{"formula": "Ti3Mo2", "sg": "R-3m", "xc": "optB88-vdW", "density of states N(E) averaged over approximately E_F ± 0.2 eV [states/eV per atom]": 1.327}
{"formula": "Ir2Pt", "sg": "Immm", "xc": "r2SCAN", "density of states N(E) averaged over approximately E_F ± 0.2 eV [states/eV per atom]": 1.214, "average electron speed at the Fermi level [10⁵ m/s]": 4.589, "VRH shear modulus G [GPa]": 169.2, "Young's modulus E in the Hill approximation [GPa]": 435.4, "isotropic Poisson ratio (VRH)": 0.287, "polycrystalline longitudinal elastic wave velocity v_l [km/s]": 5.080}
{"formula": "NiSe2", "sg": "P-3m1", "case": "+2.4% biaxial strain in the (0001) plane, other dimensions held", "xc": "HSE06+D3(BJ)", "density of states N(E) averaged over approximately E_F ± 0.2 eV [states/eV per atom]": 0.361, "average electron speed at the Fermi level [10⁵ m/s]": 5.377, "E_strained − E_unstrained [meV per atom]": 15.65, "average in-plane stress (σ_xx + σ_yy)/2 (tensile > 0) [GPa]": 5.895}
{"formula": "Pd2Ga3", "sg": "P-3m1", "xc": "rVV10", "density of states N(E) averaged over approximately E_F ± 0.2 eV [states/eV per atom]": 0.248}
{"formula": "CaZn2Al2", "sg": "P4/nmm", "xc": "LDA", "remark": "doubtful", "density of states N(E) averaged over approximately E_F ± 0.2 eV [states/eV per atom]": 0.326}
{"formula": "Ti3C2N", "sg": "P-3m1", "case": "+2.4% uniaxial strain along [1-100], other dimensions held", "xc": "r2SCAN", "density of states N(E) averaged over approximately E_F ± 0.2 eV [states/eV per atom]": 0.227, "E_strained − E_unstrained [meV per atom]": 9.469, "uniaxial stress σ (positive in tension) [GPa]": 12.50}
{"formula": "NbNi2", "sg": "Immm", "case": "+3.6% biaxial strain in the (001) plane, other dimensions held", "xc": "HSE06", "density of states N(E) averaged over approximately E_F ± 0.2 eV [states/eV per atom]": 0.497, "average electron speed at the Fermi level [10⁵ m/s]": 5.405}
{"formula": "PdIn2", "sg": "I4/mcm", "case": "+0.8% biaxial strain in the (100) plane", "xc": "HSE06", "density of states N(E) averaged over approximately E_F ± 0.2 eV [states/eV per atom]": 0.325}
{"formula": "CuZnSn2Sb4", "sg": "I-4", "case": "at a pressure of 4.5 GPa", "xc": "HSE06", "density of states N(E) averaged over approximately E_F ± 0.2 eV [states/eV per atom]": 0.271}
{"formula": "Ca2Ag3", "sg": "P-3m1", "xc": "PBEsol", "density of states N(E) averaged over approximately E_F ± 0.2 eV [states/eV per atom]": 0.524, "direction-averaged ω_p [eV]": 4.811, "ħω_p,ab [eV]": 4.928, "unscreened plasma frequency along c [eV]": 4.569, "⟨ρλ⟩ (orientational average) [10⁻¹⁶ Ω m²]": 14.56, "ρλ figure of merit for basal-plane transport [10⁻¹⁶ Ω m²]": 14.36}
{"formula": "WVRu6", "sg": "P-6m2", "xc": "HSEsol", "density of states N(E) averaged over approximately E_F ± 0.2 eV [states/eV per atom]": 0.988}
{"formula": "NbAuLi", "sg": "Cmme", "case": "at a pressure of 6 GPa", "xc": "WC", "density of states N(E) averaged over approximately E_F ± 0.2 eV [states/eV per atom]": 0.504}
{"formula": "Fe3CoNi2", "sg": "P4/mmm", "xc": "LDA", "density of states N(E) averaged over approximately E_F ± 0.2 eV [states/eV per atom]": 1.333, "DOS spin polarization near E_F [%]": 14.42, "largest atomic spin magnetic moment [μB]": 2.384}
{"formula": "L11 PtCu", "sg": "R-3m", "xc": "WC", "density of states N(E) averaged over approximately E_F ± 0.2 eV [states/eV per atom]": 0.436, "average electron speed at the Fermi level [10⁵ m/s]": 7.266, "direction-averaged ω_p [eV]": 6.918, "ħω_p,ab [eV]": 7.744, "unscreened plasma frequency along c [eV]": 4.861, "⟨ρλ⟩ (orientational average) [10⁻¹⁶ Ω m²]": 8.346}
{"formula": "HfPd3Au2", "sg": "Cmmm", "xc": "HSE12", "density of states N(E) averaged over approximately E_F ± 0.2 eV [states/eV per atom]": 0.246}
{"formula": "Al3BP3Sb", "sg": "P3m1", "case": "at a pressure of 4 GPa", "xc": "HSE06", "density of states N(E) averaged over approximately E_F ± 0.2 eV [states/eV per atom]": 0.103}
{"formula": "Ag2ZnPbTe4", "sg": "I-42m", "case": "at 2 GPa", "xc": "HSE06", "density of states N(E) averaged over approximately E_F ± 0.2 eV [states/eV per atom]": 0.078}
{"formula": "CaAuZn2Sn", "sg": "I4mm", "case": "lattice parameters set to CaAuZn2Ge values", "xc": "optB88-vdW", "density of states N(E) averaged over approximately E_F ± 0.2 eV [states/eV per atom]": 0.394}
{"formula": "SrMgAl4", "sg": "P6/mmm", "case": "lattice parameters set to SrMgGa4 values", "xc": "PBEsol", "density of states N(E) averaged over approximately E_F ± 0.2 eV [states/eV per atom]": 0.452, "direction-averaged ω_p [eV]": 6.178, "ħω_p,ab [eV]": 6.725, "unscreened plasma frequency along c [eV]": 4.904, "⟨ρλ⟩ (orientational average) [10⁻¹⁶ Ω m²]": 11.22, "ρλ figure of merit for basal-plane transport [10⁻¹⁶ Ω m²]": 9.750}
{"formula": "Ti2TaSi2", "sg": "P4/mbm", "xc": "revTPSS", "density of states N(E) averaged over approximately E_F ± 0.2 eV [states/eV per atom]": 0.426}
{"formula": "NiAuBi2", "sg": "P-3m1", "case": "lattice parameters set to NiAuSn2 values", "xc": "r2SCAN+rVV10", "density of states N(E) averaged over approximately E_F ± 0.2 eV [states/eV per atom]": 0.384}
{"formula": "Si2TiS3Se3", "sg": "P3m1", "xc": "LDA", "density of states N(E) averaged over approximately E_F ± 0.2 eV [states/eV per atom]": 0.105}
{"formula": "Zn4Al", "sg": "C2/m", "xc": "N12", "density of states N(E) averaged over approximately E_F ± 0.2 eV [states/eV per atom]": 0.282, "direction-averaged ω_p [eV]": 10.53, "⟨ρλ⟩ (orientational average) [10⁻¹⁶ Ω m²]": 6.660}
{"formula": "ordered In0.25Ga0.75P0.5Sb0.5", "sg": "P3m1", "xc": "WC", "density of states N(E) averaged over approximately E_F ± 0.2 eV [states/eV per atom]": 0.045}
{"formula": "SnSiC", "sg": "P-3m1", "case": "uniaxial strain ε = -1.5% along [1-100]", "xc": "r2SCAN", "density of states N(E) averaged over approximately E_F ± 0.2 eV [states/eV per atom]": 0.083, "E_strained − E_unstrained [meV per atom]": 2.442, "uniaxial stress σ (positive in tension) [GPa]": -2.841}
{"formula": "EuFeCoP2", "sg": "I-4m2", "xc": "optB88-vdW+U", "density of states N(E) averaged over approximately E_F ± 0.2 eV [states/eV per atom]": 0.485, "DOS spin polarization near E_F [%]": 11.87, "largest atomic spin magnetic moment [μB]": 6.729}
{"formula": "Lu3S2", "sg": "R-3m", "xc": "r2SCAN", "density of states N(E) averaged over approximately E_F ± 0.2 eV [states/eV per atom]": 0.672}
{"formula": "Y6InSnC2", "sg": "Fm-3m", "case": "lattice parameters set to Y6SnGeC2 values", "xc": "WC", "density of states N(E) averaged over approximately E_F ± 0.2 eV [states/eV per atom]": 0.300}
{"formula": "ZrGa2-type TiAl2", "xc": "MS-B86bl", "density of states N(E) averaged over approximately E_F ± 0.2 eV [states/eV per atom]": 0.425}
{"formula": "GaTiO", "sg": "P4/nmm", "xc": "HSE06", "density of states N(E) averaged over approximately E_F ± 0.2 eV [states/eV per atom]": 0.320, "VRH shear modulus G [GPa]": 51.08, "Young's modulus E in the Hill approximation [GPa]": 130.9, "elastic constant C11 [GPa]": 82.45, "elastic constant C12 [GPa]": 63.83, "elastic constant C13 [GPa]": 54.70}
{"formula": "SrCaAl", "sg": "P4/nmm", "xc": "PBEsol", "density of states N(E) averaged over approximately E_F ± 0.2 eV [states/eV per atom]": 1.029}
{"formula": "W3V", "sg": "Cmcm", "case": "lattice parameters set to Nb3V values", "xc": "HSE06", "density of states N(E) averaged over approximately E_F ± 0.2 eV [states/eV per atom]": 0.355}